Computed values

Calculations on the reaction Si2H6 → SiH3* + SiH3* on amorphous HfO2 with 6.7 OH/nm² (A = 1.19 nm² per cell) with optB88-vdW//r²SCAN+rVV10 (remark: r2SCAN+rVV10 missed its lab check on barriers; one patch of a glass that a learned potential made; other bonds change too) yield an Ea from the adsorbed state of 0.89 eV and a transition-state energy referenced to the reactants at infinite separation of 0.21 eV. With rev-vdW-DF2//r²SCAN+rVV10, we obtain for the reaction RuCpEt(CO)2 → Ru(C5H5)(CO)2* + Et* (RuCpEt(CO)2 = dicarbonyl(cyclopentadienyl)(ethyl)ruthenium) at a full inhibitor layer of butanethiol (bound by BuSH → C4H9S* + ½ H2; 5.6 per nm²), less one molecule per cell, on bare TiN(100) slab (A = 1.78 nm² per cell) (remark: not checked against measurements; from a constrained structure, not a true saddle; its electronic state is in doubt; the inhibitors move aside, over an unknown barrier; the reference layer relaxed to a lower form) an Ea from the adsorbed state of 4.14 eV. Calculations on the reaction Ru(EtCp)* + H2 → RuH(EtCp)* + H* (with that H on an atom that held the fragment) on methylated amorphous SiO2 (a model of SiOCH), with 2.8 Si-CH3 and 1.4 OH per nm², carrying the product of O-H* + Ru(EtCp)(NC4H4) → O-Ru(EtCp)* + pyrrole (A = 1.45 nm² per cell) with HSE06-D3(BJ)//r²SCAN+rVV10 (remark: not checked against measurements; one patch of a glass that a learned potential made; the reference surface relaxed to a lower form; the slab may have a lower form) yield an Ea from the adsorbed state of 1.01 eV, a transition-state energy referenced to the reactants at infinite separation of 0.42 eV and a ΔEr for forming the adsorbed products from the non-interacting reactants of 0.30 eV. With HSE06-D3(BJ)//r²SCAN+rVV10, we obtain for the reaction C3H9OSi* + H* → C3H10OSi at a full inhibitor layer of (dimethylamino)trimethylsilane (bound by SiMe3(NMe2) + H* → SiC3H9* + C2H7N; 2.8 per nm²) on wurtzite CoO(0001) with 5.7 bridging OH per nm² (a model of cobalt's native oxide) (1.40 nm² cell) (remark: r2SCAN+rVV10 missed its lab check on layers' densities and losses; the saddle may be that of another motion) a kinetic barrier of 1.61 eV. Calculations on the reaction C8H10N* + H2O → PhNMe2 + OH* at a full inhibitor layer of N,N-dimethylaniline (bound by PhNMe2 → C8H10N* + ½ H2; 1.9 per nm²) on Ru(0001) (clean surface) (A = 1.57 nm² per cell) with RPBE//r²SCAN+rVV10 (remark: r2SCAN+rVV10 missed its lab check on layers' densities and losses; a higher saddle may lie on the way) yield an Ea from the adsorbed state of 1.29 eV and a transition-state energy referenced to the reactants at infinite separation of 1.37 eV. With optB88-vdW//r²SCAN+rVV10, we obtain for the reaction O-H* + Ru(tmm)(CO)3 → O-Ru(CO)3(tmm·H)* (Ru(tmm)(CO)3 = tricarbonyl(trimethylenemethane)ruthenium) on hydroxylated rutile SnO2(110), with 4.7 terminal OH and 4.7 bridging OH per nm² (A = 1.29 nm² per cell) (remark: r2SCAN+rVV10 missed its lab check on barriers; a lower path may exist; other bonds change too; sensitive to the slab's thickness) an Ea from the adsorbed state of 1.16 eV and a transition-state energy referenced to the reactants at infinite separation of 0.52 eV. Calculations on the reaction Ru(acac)(CO)2* + H2 → RuH(CO)2* + Hacac on Cu2O(100) with 5.6 bridging OH per nm² (a model of copper's native oxide), carrying the product of O-H* + Ru(acac)2(CO)2 → O-Ru(acac)(CO)2* + Hacac (A = 1.43 nm² per cell) with HSE06-D3(BJ)//r²SCAN+rVV10 (remark: not checked against measurements; a lower path may exist; the precursor's own reaction is doubtful; the reference surface relaxed to a lower form; the surface rearranged as it relaxed) yield an Ea from the adsorbed state of 1.41 eV and a transition-state energy referenced to the reactants at infinite separation of 0.45 eV. Calculations on the reaction Ru(PhEt)(Et-chd·H)* + H2 → Ru(Et-chd·H)(H2)* + PhEt (with further changes of bonds, with the co-reactant's H-H bond parted) on hydroxylated monoclinic ZrO2(-111), with 4.5 bridging OH per nm², carrying the product of O-H* + Ru(PhEt)(Et-chd) → O-Ru(PhEt)(Et-chd·H)* (A = 1.33 nm² per cell) with optB88-vdW//r²SCAN+rVV10 (remark: not checked against measurements; a lower path may exist; an unconfirmed saddle; other bonds change too; the saddle may be that of another motion) yield an Ea from the adsorbed state of 1.29 eV and a transition-state energy referenced to the reactants at infinite separation of 1.07 eV. With rev-vdW-DF2//r²SCAN+rVV10, we obtain for the reaction Si(NCO)4 → Si(NCO)3* + NCO* on Cu(111) (clean surface) (A = 0.88 nm² per cell) (remark: r2SCAN+rVV10 missed its lab check on barriers; a higher saddle may lie on the way; an unconfirmed saddle) an Ea from the adsorbed state of 1.13 eV and a transition-state energy referenced to the reactants at infinite separation of 0.59 eV. Calculations on the reaction Ru(EtCp)2 → C14H17Ru* + H* (by C-H scission; Ru(EtCp)2 = bis(ethylcyclopentadienyl)ruthenium) at a full inhibitor layer of acetic acid (bound by AcOH → C2H3O2* + ½ H2; 6.8 per nm²), less one molecule per cell, on Co(0001) (clean surface) (A = 1.47 nm² per cell) with rev-vdW-DF2//r²SCAN+rVV10 (remark: not checked against measurements) yield an Ea from the adsorbed state of 1.29 eV. With HSE06-D3(BJ)//r²SCAN+rVV10, we obtain for the reaction Si-H* + MoOCl4 → Si-MoOCl3* + HCl on Si(110) slab with one H adsorbed on each Si atom of the top layer (A = 1.25 nm² per cell) (remark: r2SCAN+rVV10 missed its lab check on barriers; a lower path may exist; a spin crossing wasn't calculated; an electron probably moves on adsorption; its electronic state is in doubt) an Ea from the adsorbed state of 0.87 eV. With optB88-vdW//r²SCAN+rVV10, we obtain for the reaction C5H7O2* + H2O → Hacac + OH* at a full inhibitor layer of acetylacetone (enol) (bound by Hacac + OH* → C5H7O2* + H2O; 2.5 per nm²) on disordered RuO2/Ru(0001) with 3.8 OH nm⁻², a stand-in for ruthenium's native oxide (A = 1.57 nm² per cell) (remark: r2SCAN+rVV10 missed its lab check on layers' densities and losses; a higher saddle may lie on the way; an unconfirmed saddle; its electronic state is in doubt; one patch of a glass that a learned potential made; the saddle covers only an earlier part of the step) an Ea from the adsorbed state of 1.08 eV and a transition-state energy referenced to the reactants at infinite separation of 0.04 eV.